First-principles data

Pd5Ag4 (I4/mmm) by r²SCAN => energy of formation -0.06 eV per atom